ordered Si0.5Sn0.5 in P63/mmc was studied in PET-MAD-S 1.6 (machine-learned potential), where its average volume per atom equals 22.9 Å3/atom.
Within rev-vdW-DF2, Sn3Pb5Se7Te in Pm is found to have a mass density of 7.339 g/cc, a mean distance to the closest neighbouring atom of 2.986 angstrom, a unit cell dimension a of 8.698 angstrom, a b-axis length of 4.346 angstrom, a lattice parameter c of 12.40 angstrom and a lattice parameter β (conventional cell) of 90.01 degrees.
LiTiO3 in P4mm was studied in MACE-MPA-0 (machine-learned potential), where its modulus of rigidity (Hill average) equals 32.04 GPa, its Young's modulus (Voigt–Reuss–Hill average) equals 87.84 GPa, its elastic tensor component C11 equals 233.1 GPa, its elastic tensor component C12 equals 40.86 GPa, its elastic tensor component C13 equals 62.86 GPa and its elastic tensor component C33 equals 222.4 GPa.
Within r2SCAN meta-GGA, ordered Nb0.5Ta0.5Si in Pmm2 (remark: doubtful: it includes the strain energy of another functional's geometry) is found to have a formation energy of -0.29 eV/atom.
Within DFT (PBE), Nb4O5S5 in P-1 (remark: doubtful) is found to have a near-Fermi-level density of states (DOS, window half-width ≈ 0.4 eV) of 0.241 states/eV per atom.
Within DFT-LDA, La2Co3 in Cmce is found to have a net spin moment of 0.41 μB per atom.
SrAgNiAs2 in I-4m2 (+1% biaxial strain in the (001) plane) was studied in DFT (PBEsol) (remark: without LO-TO splitting), where its ω_max(Γ) equals 219 cm-1.
Within r2SCAN meta-GGA, TiNiAl2 in I4/mmm (remark: doubtful) is found to have an average volume per atom of 13.9 Å3/atom.
Within DFT-LDA, spinel Y2CdS4 in Fd-3m (at 1.5 GPa) is found to have a harmonic average of the effective mass of holes over crystal directions of 0.469 m_e.
Within HSEsol, Pb4SSe2Te in Pmm2 is found to have a calculated smallest direct gap of 0.536 eV.
Within MS2, Au2CuIn in P3m1 is found to have a near-Fermi-level density of states (DOS, window half-width ≈ 0.2 eV) of 0.265 states/eV per atom and a Fermi velocity averaged over the Fermi surface of 8.798 10⁵ m/s.
Al5InGa2N2As6 in Pm was studied in DFT (PBEsol), where its average distance from the N site to its 4 nearest neighbors equals 2.047 angstrom.